Calculated properties

| crystal | method | E − E_initial [eV] |
|---|---|---|
| Si: silicon with 1 B and 1 F added, and 3 Si removed, in charge state −1, structure 3bc032 | PBEsol | -0.13 |